formula & space group & theory & remark & theoretical gap between filled and empty bands at the mesh's k-points, which can be wider than the band gap (0 if under 0.1 eV) [eV] \\
\hline
TbMn$_{6}$Sn$_{6}$ & P6/mmm, No. 191 & GGA-PBE & 4f levels left out & 0.00 \\